PBEsol run on IrCo7 (space group Fm-3m), V_Co⁰ center (next to 12 Co), periodic cell with 32 atoms finished: electronic DOS in a window of about ±0.4 eV centered on the Fermi energy = 1.335 states/eV per atom, spin polarization near the Fermi level = -39.96 %, largest local spin magnetic moment μ_spin = 1.901 μ_B
r2SCAN run on Fe3Pt5Co2 (space group P2/m) finished: ΔEf = -0.30 eV atom⁻¹
HSE06 run on kesterite-type Cu2ZnGeTe4 (remark: doubtful) finished: calculated max. energy gap near EF = 0.695 eV
PBEsol run on Ni5Si2 (space group P2/m) finished: electronic DOS in a window of about ±0.4 eV centered on the Fermi energy = 0.609 states/eV per atom
HSE06 run on CdSn4Te5 (space group I4/mmm), (110) surface, 9.4 Å thin film finished: VBM depth below vacuum = 4.16 eV
r2SCAN+rVV10 run on Cu6Zn5Al (space group Cmmm), (010) surface, 12.6 Å thin film finished: vacuum work function = 4.89 eV
r2SCAN run on Y8C4Bi (space group C2/m), neutral C vacancy (site 2 of 2), 26-atom cell finished: average outward relaxation of the first-neighbor shell around the defect = 0.093 Å, maximum host-atom displacement Δr_max = 0.133 Å
SevenNet-0 (machine-learned potential) run on Cd4AlGa3Bi4Te4 (space group R3m) finished: mean atomic volume = 35.3 Å³/atom